crystal & space group & method & magnetization M [μ_B/atom] \\
\hline
NaFeO(SO$_{4}$) & No. 15 & DFT-r2SCAN & 0.00 \\
Cs$_{2}$TlGaCl$_{6}$ & No. 225 & r2SCAN+rVV10 & 0.00 \\